Simulation summary

According to rev-vdW-DF2, a (1 0 0)-oriented V3PtN surface [C2/m] (17.6 Å film) has a work function of 4.98 eV.

At the r2SCAN+SOC level, Pb_Bi in Sc4BiS2 [P21/m] (1 in 4) (remark: doubtful: it includes the strain energy of another functional's geometry) shows an energy of substitution of 0.27 eV.

At the rVV10 level, a freestanding sheet of Sn2Te2Se [R-3m] (2 layers) shows an energy of cleavage of 0.49 J/m².

At the r²SCAN level, a (0001)-oriented VCo3 surface [R-3m] (19.9 Å film) (remark: doubtful) shows a work function of 5.00 eV.

At the r²SCAN level, the (100) surface of Cd2Zn3SSe4 [C2] (4.6 Å film) shows a surface energy γ of 0.64 J/m².

According to mBEEF, neutral V_C in Ta2AlC [R3m] (28-atom cell) has an electronic DOS in a window of about ±0.4 eV centered on the Fermi energy of 0.335 states/eV per atom.

According to GGA-PBEsol, Li_Cu in Ca2Pt3Cu [R-3m] (1 in 4) has an electronic DOS in a window of about ±0.4 eV centered on the Fermi energy of 0.484 states/eV per atom.

According to HSE, Ga substituting for In in Mg6LaIn2 [P4/mmm] (1 in 8) (remark: doubtful: it includes the strain energy of another functional's geometry) has an energy of substitution of -0.18 eV.